DFT results

| Crystal | Symmetry | System | Functional | D(E) averaged from about 0.4 eV below to about 0.4 eV above EF [states/eV per atom] |
|---|---|---|---|---|
| V-Rh-Pt compound VRh₂Pt | Ama2 | Vac(Rh)[0] defect (next to 2 Pt, 6 Rh and 4 V), 32 atoms/cell | DFT-HSE06 | 0.542 |
| palladium gold telluride Pd₃AuTe₈ | C2/m | - | DFT-HSE06 | 0.422 |